Calculated properties

An O atom (bonded to 1 In, 1 Ga and 1 Zn; 2.49 Å from the defect) at an O vacancy holding two H (charge +2; as one H on metal and a hydroxyl; the missing O was bonded to 2 In and 1 Zn; nearest metals In at 2.1 Å, Zn at 2.1 Å, In at 2.2 Å, Ga at 2.9 Å and Zn at 3.4 Å) in amorphous InGaZnO4 (cooled at 3 K/ps) was studied in r²SCAN (remark: not checked against measurements; a learned potential made the glass; without the cell's charged background, about 0.2 eV higher per unit of positive charge; with the core hole its sign may differ), where its initial-state O 1s binding-energy shift (relative to its element's mean in the defect-free film) equals -0.19 eV and its initial-state O 1s binding-energy shift (relative to the same atom without the defect) equals 0.14 eV.